First-principles data

Compound, Theory, Remark, Electronic dielectric constant, Static dielectric constant
"melt-quenched amorphous Si-B-O-N (cation ratio Si:B = 75:25, N/(N+O) = 0.51)", r²SCAN+rVV10, a learned potential made the glass, 3.04, 5.82
"melt-quenched amorphous Ge–Si–Te–Se (20 at.% Ge, 30 at.% Si, 19 at.% Te and 31 at.% Se)", r²SCAN+rVV10, a learned potential made the glass, 9.28, 13.1
amorphous Sb27As17Te50Se6, r²SCAN+rVV10, a learned potential made the glass, 19.3, 51.3
melt-quenched amorphous InSiOx (In:Si = 75:25), r²SCAN+rVV10, a learned potential made the glass, 3.81, 13.7
melt-quenched amorphous SiBGeOx (Si:B:Ge = 64:30:6), r²SCAN+rVV10, a learned potential made the glass; the cells have voids, 2.12, 3.68
melt-quenched amorphous HfWOx (Hf:W = 83:17), r²SCAN+rVV10, a learned potential made the glass, 4.18, 18.5
"melt-quenched amorphous Hf-Al-O-N (cation ratio Hf:Al = 57:43, N/(N+O) = 0.5)", r²SCAN+rVV10, a learned potential made the glass, 5.02, 19.1
"melt-quenched amorphous Al-Mg-O-N (cation ratio Al:Mg = 75:25, N/(N+O) = 0.1)", r²SCAN+rVV10, a learned potential made the glass, 2.96, 9.77
"melt-quenched amorphous Ge–As–Se (10 at.% Ge, 17 at.% As and 73 at.% Se)", r²SCAN+rVV10, a learned potential made the glass, 7.07, 9.59
amorphous Si54B46 oxynitride with 10% N, r²SCAN+rVV10, a learned potential made the glass, 2.22, 3.82
amorphous Sn73In27 oxide, r²SCAN+rVV10, a learned potential made the glass, 4.40, 16.9
amorphous Sn51In23Hf17Zn9 oxide, r²SCAN+rVV10, a learned potential made the glass, 4.30, 15.8